With PBEsol, we obtain for Al3CoNi (P3m1) a density of states within about 0.2 eV of the Fermi energy of 0.559 states/eV per atom, a Hill-averaged shear modulus GH of 88.12 GPa, a Hill Young's modulus EH of 220.2 GPa, a single-crystal elastic constant C11 of 255.2 GPa, a single-crystal elastic constant C12 of 97.82 GPa and a single-crystal elastic constant C13 of 76.85 GPa.
With r2SCAN, we obtain for BaLi2Sb2Sr (P-3m1, no. 164) a calculated band gap Eg of 1.04 eV.
Calculations on InAl4P4As (Imm2) with SOGGA11 (remark: doubtful) yield a hole effective mass (harmonic mean over directions) of 0.461 mₑ.
With MACE-MPA-0 (machine-learned potential), we obtain for Al2CuRu (Imm2, no. 44) a formation energy from the elements of -0.34 eV atom⁻¹.
Calculations on MoN6TaW4 (P-6m2, no. 187) with PET-MAD-S 1.6 (machine-learned potential) (remark: without LO-TO splitting) yield a maximum zone-center phonon frequency (no LO-TO splitting) of 508 cm-1.
With TASK, we obtain for Bi3KMg4 (R-3m, no. 166) a CBM effective mass of 0.15 mₑ.
Calculations on SrSnSb2O8 (C2/m) with PBEsol (remark: doubtful) yield a hole effective mass (harmonic mean over directions) of 2.690 mₑ.
With MGGAC, we obtain for AuIr5 (Cmmm, no. 65) a density of states within about 0.2 eV of the Fermi energy of 1.238 states/eV per atom.
With PBEsol, we obtain for Na2MgGeS4 (I-42m) a formation energy from the elements of -0.99 eV atom⁻¹.
With WC, we obtain for VGe2 (vanadium digermanide) (I4/mmm, no. 139) an average volume per atom of 14.4 Å³/atom.
Calculations on VSi (P213) with PET-OMat-S (machine-learned potential) yield a Hill-averaged shear modulus GH of 61.88 GPa, a Hill Young's modulus EH of 165.3 GPa, a single-crystal elastic constant C11 of 293.0 GPa, a single-crystal elastic constant C12 of 104.8 GPa, a single-crystal elastic constant C44 of 46.45 GPa and a Voigt-Reuss-Hill Poisson ratio ν_VRH of 0.336.
Calculations on Ge3NiPt5 (Amm2, no. 38) (at 9 GPa) with PBEsol yield an average volume per atom of 14.1 Å³/atom.